Computed values

R-3m ScAlCO(01-12) on Cmcm InI(010) by r2SCAN+rVV10 with HSE06 band edges → valence band offset of ScAlCO with respect to InI 0.517 eV, conduction band offset of ScAlCO with respect to InI 0.269 eV
P-6m2 MoP(10-11) on R-3c LaAlO3(11-20) by r2SCAN+rVV10 → shortest nearest-neighbour distance across the interface 2.06 angstrom, interface dipole barrier 1.15 eV